Computed values

An O atom (neighbours Ga at 1.90 Å (which has 4 O), Ga at 2.00 Å (5 O), In at 2.11 Å (5 O), Zn at 2.25 Å (5 O)) in amorphous InGaZnO4 (defect-free quenched configuration #3, spectral broadening 1 eV, measured ZnO peak used as the energy calibration standard) was studied in r2SCAN with half a core hole (remark: such values missed their lab check; a learned potential made the glass), where its onset of the O K-edge absorption (where the cross-section reaches 0.25 Mb) equals 532.42 eV, its centroid of the O K-edge absorption (over 528 to 548 eV) equals 538.88 eV, its peak energy of the O K-edge absorption (1st of 2 peaks) equals 534.4 eV and its peak energy of the O K-edge absorption (2nd of 2 peaks) equals 538.1 eV.